Computed values

Calculations on a 2D form of Mo1 Se2 with DFT (PBE) yield an IP of 5.28 eV.
With WC, we obtain for a 2D form of Hf1 Se1 Te1 (in-plane strain ε_xx = ε_yy = +4.8%) (remark: doubtful) an IP of 5.21 eV.
Calculations on the (010) surface of NaSc2AgO4 in C2/m (8.0 Å film) with DFT-LDA yield an IP of 5.15 eV.
When AlN (P63mc) is measured, the ionisation energy is 9.5 eV (air-exposed epitaxial film, unchanged after sputter and anneal, synchrotron ARUPS). Calculations on the (11-20) surface of wurtzite AlN in P63mc (9.4 Å film) with HSE06@PBE yield an IP of 6.77 eV.
With DFT (PBE), we obtain for O4 Ru1 W1(001) in P-421m (slab thickness = 11.3 Å) an IP of 5.16 eV.
With WC, we obtain for CuPt-ordered GaAs0.5Sb0.5(11-20) (slab thickness = 6.4 Å) an IP of 4.75 eV.
Calculations on As2 In3 N1(11-20) in P3m1 (slab thickness = 8.1 Å) with r2SCAN+D3(BJ) yield an IP of 5.23 eV.
When SnS2 (P-3m1) is measured, the ionisation energy is 6.44 eV (single crystal, 300 K, slight surface contamination, possible band bending, XPS). Calculations on the (110) surface of SnS2 in I-42d (13.6 Å film) with MS2 yield an IP of 6.74 eV.
With r2SCAN meta-GGA, we obtain for the (0001) surface plane of akimotoite (MgSiO3) in R-3 (slab thickness = 9.2 Å) an IP of 5.41 eV.
Calculations on Nb1 O4 Y1(001) in P2/c (slab thickness = 8.0 Å) with DFT (PBE) yield an IP of 7.18 eV.
Calculations on a 2D form of As2 Se3 in P21/c (1-layer) with DFT-LDA yield an IP of 5.47 eV.
Calculations on Ag1 Br1 Cl1 Na1(11-20) in R3m (slab thickness = 4.1 Å) with HSE06 hybrid DFT yield an IP of 7.46 eV.